Calculated properties

compound  space group  system  functional  remark  result
aqueous conversion of [VOF(OH)2] (tetrahedral, singlet) to [VO2F(H2O)2] (trigonal bipyramidal, singlet)  -  equation balanced using liquid H2O  LC-ωPBE-D3(BJ)/SMD//B3LYP-D4 with no outer waters  not checked against measurements  standard-state Gibbs free energy change (25 °C) 27.1 kJ/mol
Al_6 cluster adsorbed on Pt(111)  -  prior to any reaction with the substrate  PBEsol  the same calculation in r2SCAN+rVV10 missed its lab check; rests on an intact structure that is metastable against reacting with the surface  energy of the heaped or upright form less the flat-lying form 1.73 eV
gas-phase oxidative addition Ru(C2H5)Cp(CO) + Si2H6 → Ru(C2H5)(SiH3)2Cp(CO)  -  -  ωB97M-V//ωB97X-D3(BJ)  this method missed its lab check on transition metals' reaction enthalpies; the bond is only partly broken in the product  enthalpy change of the reaction at 298 K -121.0 kJ/mol; Gibbs free energy of reaction at 100 °C and 1 bar -52.5 kJ/mol; Gibbs free energy of reaction at 200 °C and 1 bar -33.8 kJ/mol; Gibbs free energy of reaction at 300 °C and 1 bar -15.3 kJ/mol; Gibbs free energy of reaction at 400 °C and 1 bar 3.2 kJ/mol
gas-phase dissociative ionization e⁻ + AlH2Me → AlH2 + CH3⁺ + 2 e⁻  -  -  PBE0-D3(BJ)//ωB97X-D3(BJ)  not checked against measurements  reaction threshold energy from thermochemistry at 0 K 13.35 eV
3C-SiC  F4̄3m, #216  C-site B (B_C), 3C polytype, charge 0, spin 1/2, about C1 symmetry, nucleus: B with 4 Si at 1.92 to 2.02 Å, part of the defect and with the most spin  HSE06  in a test radical the isotropic part was over 25% off the all-electron value  A(¹¹B) principal value (smallest in magnitude) -14.9 MHz; boron-11 HFC principal value (second largest in magnitude) -15.2 MHz; ¹¹B hyperfine tensor eigenvalue of largest magnitude 55.0 MHz; core-polarization contribution to the ¹¹B isotropic hyperfine coupling constant -30.0 MHz
the gas-phase dissociative electron attachment e⁻ + CFCl2Br → CFClBr + Cl⁻  -  -  CCSD(T)//ωB97X-D3(BJ)  not checked against measurements  reaction threshold energy from thermochemistry at 0 K -0.35 eV
gas-phase ion-pair formation e⁻ + GeH3(iBu) → GeH3⁻ + iBu⁺ (rearranged) + e⁻  -  -  r2SCAN-D4//ωB97X-D3(BJ)  not checked against measurements  reaction threshold energy from thermochemistry at 0 K 7.82 eV
amorphous Al₂O₃ surface bearing 7.2 OH groups per nm²  -  reaction [C6H5N]H* + AlMe3 → [C6H5N]AlMe2* + CH4 (AlMe3 = trimethylaluminium) at a full inhibitor layer of aniline (bound by aniline + OH* → C6H6N* + H2O; 4.5 per nm²), less one molecule per cell,, lateral cell area 1.11 nm², under 10 Pa of gas  transition-state theory on optB88-vdW//r2SCAN+rVV10  not checked against measurements; one patch of a glass that a learned potential made; the slab has a lower form; with estimated vibrations  activation energy of the reaction from the adsorbed state, from the local Arrhenius slope at 250 °C 0.90 eV; log10 k_fwd (k_fwd in s⁻¹, adsorbed reactant) at 250 °C 0.5; log10 of the back-reaction rate constant in s⁻¹ at 250 °C -0.2; log10 of the fraction of impinging molecules that react at 250 °C -6.0
amorphous In-Ga-Zn-O (In:Ga:Zn = 2:1:2)  -  Zn atom (bonded to 5 O; to 4 O without the defect; 3.27 Å from the defect) at an O vacancy holding one H (charge -1; as H on metal; the missing O was bonded to 1 In, 1 Ga and 2 Zn; nearest metals Ga at 1.5 Å, In at 1.9 Å, Zn at 2.2 Å, In at 3.0 Å and In at 3.6 Å)  r2SCAN  not checked against measurements; a learned potential made the glass; metals trap two of the electrons, and in HSE06 such forms are almost never as stable as charge +1; without the cell's charged background, about 0.2 eV higher per unit of positive charge; with the core hole its sign may differ  initial-state Zn 1s core-level shift (CLS) from the mean Zn binding energy in the defect-free film 0.08 eV; ΔE_B(Zn 1s, initial state) with respect to the same site in the defect-free cell -0.21 eV
amorphous In-Ga-Zn-O (In:Ga:Zn = 5:1:6)  -  O atom (bonded to 2 In and 2 Zn; 3.64 Å from the defect) at interstitial H (charge +1; as a hydroxyl; nearest metals Zn at 2.4 Å, Zn at 2.5 Å, In at 2.5 Å, Zn at 2.5 Å and Ga at 2.6 Å)  LAK on r2SCAN geometries  such values missed their lab check; a learned potential made the glass  NQCC C_Q for ¹⁷O 2.53 MHz
diamond cubic Si  Fd-3m  Sc on Si's site, net spin 1 μB at charge 0 and 0 μB at charge -1  HISS  such values missed their lab check  reorganisation energy λ for q = 0, starting at the q = -1 equilibrium geometry 0.26 eV; Huang–Rhys factor in charge state 0, starting from the geometry of charge state -1 18; effective phonon energy ħΩ in charge state 0, along the 0/-1 configuration coordinate 15 meV; reorganisation energy λ for q = -1, starting at the q = 0 equilibrium geometry 0.23 eV; Huang–Rhys factor in charge state -1, starting from the geometry of charge state 0 14; effective phonon energy ħΩ in charge state -1, along the 0/-1 configuration coordinate 17 meV
gas-phase reaction GeH3(OiPr) → GeH2 + iPrOH  -  -  CCSD(T)//PBE0-D3(BJ)  not checked against measurements  enthalpy of activation at 298 K (one step) 230.5 kJ/mol
free pair of neutral krypton and mercury atoms  -  most stable electronic state found, E = 0 for the dissociated atoms  scalar-relativistic MP2  not checked against measurements  interaction energy ΔE_int at 3 Å 0.206 eV; interaction energy ΔE_int at 3.25 Å 0.056 eV; interaction energy ΔE_int at 3.5 Å -0.006 eV
amorphous In-Ga-Zn-O (In:Ga:Zn = 2:2:1)  -  O atom (bonded to 1 In, 1 Ga and 1 Zn at 1.88 to 2.04 Å), no defects, quench #6  HSE06 on r2SCAN geometries  such values missed their lab check; a learned potential made the glass  NQCC C_Q for ¹⁷O 5.31 MHz
gas-phase EI fragmentation pathway HOF + e⁻ → OF + H⁺ + 2e⁻  -  -  PBE0-D3(BJ)//ωB97X-D3(BJ)  not checked against measurements  reaction threshold energy from thermochemistry at 0 K 17.62 eV
CoSi₂  Fm3̄m, #225  free-standing (100) slab, 0.44 nm thick,, 3 atomic planes thick, silicon outermost on each side  RPBE on rescaled r2SCAN geometries  this method missed its lab check on elements' work functions  Φ 4.53 eV
gas-phase dissociative ionization e⁻ + GeCl3(OSiMe3) → GeCl3⁺ + OSiMe3 + 2 e⁻  -  -  PBE0-D3(BJ)//ωB97X-D3(BJ)  not checked against measurements  reaction threshold energy from thermochemistry at 0 K 12.76 eV
gaseous CFClBr2  -  name: dibromochlorofluoromethane  binary-encounter-Bethe (BEB) theory on Hartree-Fock orbitals with an ωB97M-V threshold  not checked against measurements  rate coefficient for ionization by electron impact (Maxwell–Boltzmann distribution, k_BT_e = 2 eV) 2.3e-16 m³/s; rate coefficient for ionization by electron impact (Maxwell–Boltzmann distribution, k_BT_e = 3 eV) 2.2e-15 m³/s; rate coefficient for ionization by electron impact (Maxwell–Boltzmann distribution, k_BT_e = 5 eV) 1.6e-14 m³/s; rate coefficient for ionization by electron impact (Maxwell–Boltzmann distribution, k_BT_e = 10 eV) 8.5e-14 m³/s
substitutional Li on the Zn site at the 180° domain wall lying in the (213̄0) plane of wurtzite ZnO  -  IDB*-type boundary kinked every 2½ cells, advancing by displacement of its kinks, defect in the -1 charge state, 89 Å² of wall per defect  LDA on r2SCAN+rVV10 geometries  not checked against measurements; uncorrected for its images' field, which can attract the wall  binding energy between defect and domain wall, E_b > 0 for attraction 0.058 eV; abs(E_domain 1 − E_domain 2) of the defect 0.000 eV
ZB InAs  -  In-site Ga (Ga_In), N_defect = 1E+20 cm-3, zero defect charge  r2SCAN + T-matrix and Boltzmann transport  this method missed its lab check; the host's gap nearly or wholly closes in this functional  loss of lattice thermal conductivity (LTC) at room temperature 18 %; defect-induced thermal resistivity at room temperature 8.9 m K/kW
amorphous In-Ga-Zn-O (In:Ga:Zn = 1:1:4)  -  O atom (bonded to 1 In, 1 Ga and 2 Zn at 1.87 to 2.33 Å), no defects, quench #4  r2SCAN with semicore states  such values missed their lab check; a learned potential made the glass; the sign means little, as η is near 1  NQCC C_Q for ¹⁷O 2.81 MHz
RhAl  Pm3̄m, #221  freestanding NW (wire axis ∥ [110], D = 1.2 nm), Al₁₈Rh₁₈ per period, 36 atoms in total  r2SCAN  a slightly lower magnetic state may exist  N(E_F) 0.564 states/(eV atom)
free pair of neutral arsenic and molybdenum atoms  -  classical trajectories on the repulsive branch of the lowest potential curve found, at the stated c.m. energy  scalar-relativistic Hartree-Fock  not checked against measurements  σ_MT(E = 100 eV) 4.62 Å²; σ_MT(E = 300 eV) 2.83 Å²; σ_MT(E = 1000 eV) 1.50 Å²; σ_MT(E = 3000 eV) 0.805 Å²
O interstitial defect in amorphous InGaZnO₄  -  at a site where it rests at charge 0 as a peroxide ion, with O bonded to Ga at 1.95 Å, In at 2.29 Å, and O bonded to Ga at 1.90 Å, Zn at 1.97 Å, Fermi level at the conduction band minimum, against ½O2  DD-PBE0  a learned potential made the glass; not checked against measurements, and a related check on crystals missed; a single hole may be bound too weakly; one site in one model  defect formation energy, q = -1 0.29 eV
gallium zinc oxide (amorphous, 1 Ga per 1 Zn)  -  O atom (bonded to 2 Ga and 1 Zn; 3.07 Å from the defect) at interstitial H (charge -1; as H on metal; nearest metals Zn at 1.6 Å, Ga at 2.2 Å, Ga at 2.4 Å, Ga at 2.9 Å and Ga at 3.0 Å)  r2SCAN  such values missed their lab check; a learned potential made the glass; usually not the lowest form at this charge  NQCC C_Q for ¹⁷O 5.49 MHz; quadrupole asymmetry parameter η 0.25
single Br atom on freestanding graphene with a pore formed by removing one C₆ ring and replacing the 6 edge atoms with O  -  -  r2SCAN+rVV10  the atom probably desorbs more easily than it passes  zero-point correction to the barrier to pass through the sheet from where it lands 0.00 eV
antipolar orthorhombic (Pbca) ZrO₂ doped with 3.12 cat.% Sr, charge-compensated by oxygen vacancies on 1.56% of the O sites  -  ε_xx = ε_yy = +3% referred to the polar phase's (001) plane, this phase's own lowest-energy orientation, one SQS realization, Zr₃₁SrO₆₃  r2SCAN+rVV10  -  effective coordination number of Sr 6.3; mean bond length around Sr 2.497 Å; effective coordination number of Zr 6.6; mean bond length around Zr 2.162 Å; effective coordination number of O 3.3; mean bond length around O 2.161 Å
indium zinc oxide (amorphous, 1 In per 3 Zn)  -  O atom (bonded to 1 In and 3 Zn; to 1 In and 4 Zn without the defect; 2.96 Å from the defect) at interstitial H (charge -1; as a hydroxyl; nearest metals Zn at 2.2 Å, Zn at 2.3 Å, In at 2.5 Å, In at 2.6 Å and In at 2.6 Å)  r2SCAN  such values missed their lab check; a learned potential made the glass; it may ionize in a larger cell; metals trap two of the electrons, and in HSE06 such forms are almost never as stable as charge +1; includes a lasting rearrangement of the glass  NQCC C_Q for ¹⁷O 2.09 MHz; quadrupole asymmetry parameter η 0.86
monoclinic ZrO2  P21/c  H on O's site, threefold O site, charge +1  r2SCAN  -  distance between H and its nearest Zr neighbour 2.12 Å; H–Zr stretching force constant for the nearest Zr atom 1.6 eV/Å²; 2nd shortest H-Zr interatomic distance around H 2.18 Å; radial H–Zr force constant k_r (2nd closest neighbouring Zr atom) 0.3 eV/Å²; 3rd shortest H–Zr interatomic distance 2.20 Å; H–Zr bond-stretching force constant k (3rd closest Zr atom) 0.2 eV/Å²
gas-phase dissociative ionization e⁻ + TaCl2(OMe) → TaCl(OMe)⁺ + Cl + 2 e⁻  -  -  r2SCAN-D4//ωB97X-D3(BJ)  not checked against measurements  reaction threshold energy from thermochemistry at 0 K 11.89 eV
an isolated pair of neutral Mn and I atoms  -  lowest electronic state found, relative to the separate atoms  scalar-relativistic MP2  not checked against measurements  interaction energy ΔE_int at 1.1 Å 111.7 eV; interaction energy ΔE_int at 1.2 Å 73.66 eV; interaction energy ΔE_int at 1.3 Å 49.67 eV; interaction energy ΔE_int at 1.4 Å 32.55 eV; interaction energy ΔE_int at 1.5 Å 21.04 eV; interaction energy ΔE_int at 1.6 Å 13.32 eV
near-interface oxygen vacancy in a-ZrO₂/a-Al₂O₃  -  0.1 Å from interface 1 in a-Al₂O₃, coordinated by 1 Al and 2 Zr, E_F at the a-ZrO₂ VBM, chemical potential referenced to O₂ molecules  HSE06  one site in one model; the defect moves or rebonds away from this site; not checked against measurements  formation energy (q = +1) 1.09 eV